| Compound | Space group | Method | Result |
|---|---|---|---|
| barium gallate (BaGa2O4) | Cmc2_1 | r2SCAN | mean on site force constant (Ba) 95 N/m; mean on site force constant (Ga) 380 N/m; mean on site force constant (O) 224 N/m |
| C7H6N2S | P2_1/m | r2SCAN+rVV10 | mean on site force constant (C) 787 N/m; mean on site force constant (H) 233 N/m; mean on site force constant (N) 821 N/m; mean on site force constant (S) 204 N/m |
| V2ScO6 | Cm | r2SCAN+U | mean on site force constant (Sc) 202 N/m; mean on site force constant (V) 494 N/m; mean on site force constant (O) 234 N/m |
| La3Fe2O10 | C2/m | r2SCAN+U | mean on site force constant (La) 133 N/m; mean on site force constant (Fe) 365 N/m; mean on site force constant (O) 159 N/m |
| ordered CuAlTe1.5Se0.5 | C2 | r2SCAN+rVV10 | mean on site force constant (Cu) 66 N/m; mean on site force constant (Al) 144 N/m; mean on site force constant (Te) 139 N/m; mean on site force constant (Se) 138 N/m |
| BiAgBaS3 | P2_1/m | r2SCAN+rVV10 | mean on site force constant (Ag) 54 N/m; mean on site force constant (Ba) 65 N/m; mean on site force constant (Bi) 89 N/m; mean on site force constant (S) 77 N/m |
| silver zinc phosphate (AgZnPO4) | P2_1/c | r2SCAN | mean on site force constant (Ag) 60 N/m; mean on site force constant (Zn) 188 N/m; mean on site force constant (P) 976 N/m; mean on site force constant (O) 337 N/m |
| NiMg3O4 | Pm-3m | r2SCAN+U | mean on site force constant (Mg) 188 N/m; mean on site force constant (Ni) 209 N/m; mean on site force constant (O) 194 N/m |
| In2S5 | Cc | r2SCAN+rVV10 | mean on site force constant (In) 141 N/m; mean on site force constant (S) 136 N/m |
| InSbS3 | Pnma | r2SCAN+rVV10 | mean on site force constant (In) 129 N/m; mean on site force constant (Sb) 116 N/m; mean on site force constant (S) 110 N/m |
| GdMoO4Br | P-1 | r2SCAN | mean on site force constant (Gd) 169 N/m; mean on site force constant (Mo) 946 N/m; mean on site force constant (O) 252 N/m; mean on site force constant (Br) 59 N/m |
| ordered Ba0.5Ca0.5HPO4 | P2_1/c | r2SCAN | mean on site force constant (Ba) 92 N/m; mean on site force constant (Ca) 115 N/m; mean on site force constant (H) 175 N/m; mean on site force constant (P) 1031 N/m; mean on site force constant (O) 357 N/m |
| molybdenum diphosphide (MoP2) | Cmc2_1 | r2SCAN | mean on site force constant (Mo) 334 N/m; mean on site force constant (P) 227 N/m |
| Sr4PBr5 | C2/m | r2SCAN+rVV10 | mean on site force constant (Sr) 78 N/m; mean on site force constant (P) 97 N/m; mean on site force constant (Br) 44 N/m |
| Heusler MnRh2Ge | - | r2SCAN | mean on site force constant (Rh) 155 N/m; mean on site force constant (Mn) 175 N/m; mean on site force constant (Ge) 125 N/m |
| PdSm2BaO5 | P4/mbm | r2SCAN | mean on site force constant (Ba) 81 N/m; mean on site force constant (Sm) 219 N/m; mean on site force constant (Pd) 394 N/m; mean on site force constant (O) 162 N/m |